First-principles data

Formula; Symmetry; Case; Theory; Remark; Result
gaseous CoMe(CO); -; name: carbonyl(methyl)cobalt; ωB97M-V//ωB97X-D3(BJ); -; "Co 3d character of the orbital vacated on vertical ionization 92 %; √⟨r²⟩ of the orbital emptied upon vertical ionization 0.9 Å"
a-InGaZnO4; -; "O atom (bonded to 2 In and 2 Ga; 2.67 Å from the defect) at an O vacancy holding one H (charge -1; as H on metal; the missing O was bonded to 1 In, 1 Ga and 1 Zn; nearest metals In at 1.9 Å, Ga at 2.1 Å, Zn at 2.1 Å, Ga at 2.8 Å and Ga at 3.2 Å)"; DFT (r2SCAN); "such values missed their lab check; a learned potential made the glass; it may ionize in a larger cell; metals trap two of the electrons, and in HSE06 such forms are almost never as stable as charge +1"; "C_Q(¹⁷O) 2.55 MHz; EFG tensor asymmetry 0.61"
Ru(0001)-(2×2)-O (0.25 ML, hcp sites) after adsorption of 11.9 F/nm²; -; surface area of 1.01 nm² per cell; r2SCAN+rVV10; "a rebuilt layer, which a real surface needn't reach; this method missed its lab check on level shifts"; "E_vac − EF 7.82 eV; ΔWF vs. unmodified surface 2.53 eV"
4H-SiC; P63mc, no. 186; complex formed by a fluorine interstitial defect and a fluorine dopant on a carbon site, ground-state configuration in each charge state; hybrid DFT (HSE06); not checked against measurements; "trace of the relaxation volume tensor for q = +1, EF at the VBM 11.0 Å3; relaxation volume in charge state +1 with the Fermi level at the conduction band minimum 11.3 Å3; sensitivity of the defect formation energy to biaxial tensile strain in the (001) plane, charge state +1, electron chemical potential at the VBM -325 meV/%; rate of change of the formation energy with uniaxial-stress tensile strain along [100], q = +1, Fermi energy at the valence band edge, lowest value over orientations -151 meV/%; formation energy change per unit tensile strain under [100] uniaxial stress, highest value over orientations, q = +1, EF at the valence band maximum -83 meV/%"
α-quartz SiO2; P3221, no. 154; lithium dopant on a silicon site, best-case growth conditions for incorporation, μ_Li = -3.14 eV and μ_Si = -6.86 eV with the elemental standard states as zero; r2SCAN with HSE06 band edges + a polaron self-interaction correction; not checked against measurements; "formation energy at the VBM for charge state -2 13.03 eV; ΔHf (EF = E_VBM + Eg/2) 5.23 eV"
formation of AlCl2* and N(CH3)2* from Al(N(CH3)2)Cl2* on the Al-terminated γ-TiAl(110) slab; -; -; harmonic transition-state theory on r2SCAN+rVV10//rev-vdW-DF2; "the same calculation in rev-vdW-DF2 missed its lab check on barriers; the slab's lower magnetic state isn't used"; "log10 k_fwd (s⁻¹) at 200 °C 2.7; log10 k_fwd (s⁻¹) at 300 °C 4.6; log10 k_fwd (s⁻¹) at 400 °C 6.0; log10 of the reverse rate coefficient in s⁻¹ per surface site at 300 °C, for unit coverages of the reacting species 7.9; log10 γ at 300 °C, γ = reaction probability per gas-surface collision 0.0"
CpH adsorbed on Si-terminated NiSi2(111); -; -; detailed balance with unit sticking on rev-vdW-DF2; this method missed its lab check on binding energies; "log10 of the desorption rate constant in s⁻¹ at 200 °C 3.5; log10 of the desorption rate constant in s⁻¹ at 300 °C 6.1; log10 of the desorption rate constant in s⁻¹ at 400 °C 7.8"
AlH2Cl_ads on copper (111); -; -; rev-vdW-DF2; this method missed its lab check on binding energies; "harmonic-oscillator adsorption free energy at 10 Pa, 200 °C -0.38 eV; harmonic-oscillator adsorption free energy at 10 Pa, 300 °C -0.13 eV; harmonic-oscillator adsorption free energy at 10 Pa, 400 °C 0.12 eV"
the gas-phase abstraction Ga(CH3)3 + H → Ga(CH2)(CH3)2 + H2; -; -; CCSD(T)//ωB97X-D3(BJ); -; 298 K reaction enthalpy -21.3 kJ mol⁻¹
Li2PtGa; F-43m, no. 216; -; r2SCAN + Boltzmann transport with electron-phonon scattering; this method missed its lab check; "phonon-limited electrical resistivity at 295 K 8.53 μΩ·cm; electron mean free path at 295 K, ρλ/ρph 10.1 nm"
BaTiO3; P4mm, no. 99; tetragonal perovskite structure, in shear on (001) along [010], other stresses relaxed; DFT (r2SCAN); in r2SCAN the structure is unstable, or nearly so, even before it's strained; "strain along the plane normal under 1.4% shear -1.4 %; strain along the plane normal under 1.92% shear -1.4 %; strain along the plane normal under 2.4% shear -1.3 %; strain along the plane normal under 3.5% shear -1.0 %; strain along the plane normal under 7% shear 0.4 %; strain along the plane normal under 10.5% shear 3.0 %"
gas-phase reaction CoCp(CO) + SiH3NHSiH3 → CoH(N(SiH3)2)Cp(CO); -; "second reactant: a molecular model of an imide bridge; surface modeled: silicon nitride"; ωB97M-V//ωB97X-D3(BJ); not checked against measurements; enthalpy of the singlet transition state relative to the separated reactants at 298 K 79.6 kJ mol⁻¹
amorphous HfO2 with 6.7 OH per nm²; -; reaction O-H* + Ru(PhEt)(Et-chd) → O-Ru(PhEt)(Et-chd·H)* (Ru(PhEt)(Et-chd) = (1-ethyl-1,4-cyclohexadiene)(ethylbenzene)ruthenium), 1.19 nm² cell; rev-vdW-DF2//r2SCAN+rVV10; "not checked against measurements; a structure isn't fully relaxed; one patch of a glass that a learned potential made"; reaction energy from the separated reactants to the adsorbed products -0.68 eV
atomic P adlayer on Co/Si-terminated CoSi2(110); -; in-plane cell area 1.21 nm²; r2SCAN+rVV10//rev-vdW-DF2; "not checked against measurements; at best metastable in rev-vdW-DF2; lies above a mixture of thinner and denser layers in rev-vdW-DF2"; ΔEf per adsorbate at 15.7 nm^-2 vs. PH3(g) and H2(g), mean -0.48 eV
Ag_4/AlN(10-10) (clean surface); -; unreacted with the surface; r2SCAN+rVV10; this method missed its lab check; energy of the heaped or upright form less the flat-lying form 0.55 eV
the reaction SiH3CH3* → CH3* + SiH3* on Ni-terminated δ-Ni2Si(100) (axes b < a < c); -; -; harmonic transition-state theory on rev-vdW-DF2; "this method missed its lab check on barriers; it probably has a faster way to split; an earlier saddle may be higher"; "log10 k_fwd (s⁻¹) at 200 °C 3.2; log10 k_fwd (s⁻¹) at 300 °C 4.8; log10 k_fwd (s⁻¹) at 400 °C 6.0; log10 of the reverse rate coefficient in s⁻¹ per surface site at 300 °C, for unit coverages of the reacting species 5.3; log10 γ at 300 °C, γ = reaction probability per gas-surface collision 0.0"
isolated neutral Sc–Kr atom pair; -; lowest state found, referenced to the free atoms; scalar-relativistic MP2; not checked against measurements; "interaction potential at an internuclear distance of 0.9 Å 203.6 eV; interaction potential at an internuclear distance of 1 Å 134.8 eV; interaction potential at an internuclear distance of 1.1 Å 92.16 eV; interaction potential at an internuclear distance of 1.2 Å 64.28 eV; interaction potential at an internuclear distance of 1.3 Å 44.58 eV; interaction potential at an internuclear distance of 1.4 Å 31.21 eV"
amorphous Si3N4 (4.3 NH2 and 4.3 NH per nm²) relative to amorphous SiO2 (4.1 OH per nm²); -; "initial uptake of tricarbonyl(trimethylenemethane)ruthenium after the inhibitor (dimethylamino)trimethylsilane (100 Pa; a layer with a one-molecule gap in each cell wherever it stays), partial pressure of the precursor: 10 Pa"; transition-state theory on rev-vdW-DF2//r2SCAN+rVV10 (no better than guessing on published processes); "this method missed its lab check on sticking probabilities; first steps on ideal surfaces, not a film's selectivity; one patch of a glass that a learned potential made; the limits are for a further step that takes 1 s or no time; the reference surface relaxed to a lower form; the slab has a lower form; this approach missed its lab check on selectivity; uptake on SiO2 is rough"; "lower bound of log10 of the Si3N4-to-SiO2 uptake-rate ratio at 150 °C 5.0; lower bound of log10 of the Si3N4-to-SiO2 uptake-rate ratio at 250 °C 2.4; upper limit of log10 of the uptake rate on Si3N4 over that on SiO2 at 150 °C 10.2; upper limit of log10 of the uptake rate on Si3N4 over that on SiO2 at 250 °C 10.4"
bare molybdenum(110); -; "MoO2Cl2 adsorbed on a full inhibitor layer of 1-hexyne (bound by BuCCH → C6H9* + ½ H2; 5.9 per nm²), less one molecule per cell,, 1.54 nm² slab cell, gas phase at 10 Pa"; transition-state theory on rev-vdW-DF2//r2SCAN+rVV10; "not checked against measurements; it binds more strongly between the inhibitors; with estimated vibrations"; log10 θ_mol,eq (fractional, non-reactive) at 400 °C -9.6
gas-phase reaction Hf(MeCp)2(CH3)2 + cyclo[NHSiH2NHSiH2] → Hf(cyclo[NSiH2NHSiH2])(MeCp)(CH3)2 + MeCpH; -; "second reactant: a molecular model of a silazane ring of two Si; surface modeled: silicon nitride; MeCpH: 1-methylcyclopentadiene"; PBE0-D3(BJ)//ωB97X-D3(BJ); "not checked against measurements; a structure keeps a stray imaginary mode"; 298 K reaction enthalpy 55.0 kJ mol⁻¹
Lu2NiSn6; Cmmm; r2SCAN structure, axes a < c < b; r2SCAN+SOC; -; "ballistic conductance per unit area across the (001) plane 0.426 ×10¹⁵ S/m²; ballistic conductance per unit area across the (100) plane 0.493 ×10¹⁵ S/m²; ballistic conductance per unit area across the (010) plane 0.226 ×10¹⁵ S/m²; ballistic conductance per unit area across the (110) plane 0.487 ×10¹⁵ S/m²; ballistic conductance per unit area across the (101) plane 0.445 ×10¹⁵ S/m²; ballistic conductance per unit area across the (011) plane 0.422 ×10¹⁵ S/m²"
Al adatom on the Al-terminated (11-1) surface of C2/m CuAl; -; surface atoms displaced to the most stable 1×1 structure found, β = 125° setting; DFT (PBEsol); "the same calculation in r2SCAN missed its lab check on pure metals' adatoms; another, rearranged cut of this plane is lower; this form of the face wouldn't be stable in equilibrium"; Em (∥ [1-10]) 0.75 eV
H-passivated Si(100)-(2×1), each dimer atom bonded to one H; -; reaction Si-H* + MoCl5 → Si-Cl* + MoHCl4 (ligand's swap with surface hydrogen), A = 1.18 nm² per surface cell; transition-state theory on HSE06-D3(BJ)//r2SCAN+rVV10 with a ωB97M-V cluster correction; not checked against measurements; "lg(k/s⁻¹), adsorbed state → TS, at 300 °C 5.6; lg(k/s⁻¹), adsorbed state → TS, at 400 °C 6.5"
gas-phase ion-pair dissociation e⁻ + WOF → WF⁺ + O⁻ + e⁻; -; -; r2SCAN-D4//ωB97X-D3(BJ); not checked against measurements; thermochemical reaction threshold ΔE(0 K) 14.43 eV